At the ωB97M-V/C-PCM//B3LYP-D4 level, aqueous-phase Si–C bond cleavage by H2O in Si(OH)3-CH2CH2SiH3 (SiC or SiCO cluster model) (3 further explicit waters, in pure water, an alternative to the lowest path found, dissociative path) (remark: this method missed its lab check) shows a Gibbs energy barrier at 25 °C (largest rise from the reactants or any minimum reached first) of 219.2 kJ/mol.

At the PW6B95-D3(BJ)//ωB97X-D3(BJ) level, the gas-phase reaction Ti(N(CH3)2)4 + Si(OH)(NH2)3 → Ti(OSi(NH2)3)(N(CH3)2)3 + HN(CH3)2 (second reactant: a molecular model of a silanol on nitride; surface modeled: silicon nitride) (remark: not checked against measurements) shows an activation enthalpy at 298 K (from separated reactants, singlet path) of -22.4 kJ/mol.

According to RPBE on r²SCAN geometries, La substituting for Ti in TiSi2 (titanium disilicide) (space group Fddd) (remark: not checked against measurements) has a solution energy (against bulk La and bulk Ti) of 4.27 eV.

At the ωB97M-V//ωB97X-D3(BJ) level, gaseous Si(allyl)(OMe)3 (name: (allyl)trimethoxysilane) shows a C 2p share of the orbital emptied by vertical ionization of 81 %, a O 2p share of the orbital emptied by vertical ionization of 8 %, a H 1s share of the orbital emptied by vertical ionization of 5 % and a root-mean-square radius of the orbital emptied by vertical ionization of 1.9 Å.